{"formula": "BaIn₂Te₄", "sg": "I422", "case": "V_Te×, 28-atom cell, chemical potentials of the pure elements", "xc": "r2SCAN", "E_f [eV]": 1.99}
{"formula": "PtAgCu₆", "sg": "P4/mmm", "case": "V_Cu× (next to 4 Ag and 8 Cu), 32-atom cell, chemical potentials of the pure elements", "xc": "rev-vdW-DF2", "remark": "doubtful: it includes the strain energy of another functional's geometry", "E_f [eV]": 0.74}
{"formula": "TaNb₂N₃", "sg": "Imm2", "case": "W_Nb (site 2 of 2), 1-in-8 replacement", "xc": "r2SCAN", "a [Å]": 2.940, "unit-cell parameter b [Å]": 17.24, "unit cell dimension c [Å]": 5.094, "average distance from the dopant site to its 6 nearest neighbors [Å]": 2.198, "relative variation of the volume per atom [%]": -0.678}
{"formula": "Cd₃Zn₃S₄Te₂", "sg": "Cm", "case": "V_Cd× (site 3 of 3), 36-atom cell, chemical potentials of the pure elements", "xc": "PBEsol", "E_f [eV]": 2.80}
{"formula": "Sr₂Pd₃CuSb₄", "sg": "P4̄m2", "xc": "r2SCAN", "a [Å]": 4.629, "unit cell dimension c [Å]": 10.86}
{"formula": "SrPd₂In", "sg": "R3̄m", "case": "V_Pd×, supercell of 32 atoms", "xc": "r2SCAN", "average DOS within approximately ±0.4 eV of the Fermi level [states/eV per atom]": 0.459}
{"formula": "SrCa₅SSe₃Te₂", "sg": "Cm", "xc": "SG4", "mixing enthalpy with respect to C2/m Ca₆SSe₃Te₂ and C2/m Sr₆SSe₃Te₂ [meV atom⁻¹]": 13.46}
{"formula": "MgNiSi₃", "sg": "C2/m", "case": "Cu_Ni, 1-in-10 replacement", "xc": "MACE-MPA-0 (machine-learned potential)", "substitution energy [eV]": 1.38}
{"formula": "CaVGe3", "sg": "P63/mmc", "case": "(11-20) surface, 6.1 Å film", "xc": "PBEsol", "average DOS within approximately ±0.2 eV of the Fermi level [states/eV per atom]": 0.752}
{"formula": "HfPtPd₂", "sg": "Cmcm", "case": "V_Pd×, supercell of 32 atoms", "xc": "r2SCAN", "average DOS within approximately ±0.4 eV of the Fermi level [states/eV per atom]": 0.291}
{"formula": "BaSr₃Sb₂O", "sg": "I4mm", "case": "(100) facet, thickness t = 5.0 Å", "xc": "PBEsol", "electron affinity [eV]": 1.64}
{"formula": "Pt8Ge", "sg": "I4/mmm", "xc": "r2SCAN", "atomic volume [Å³ per atom]": 15.2}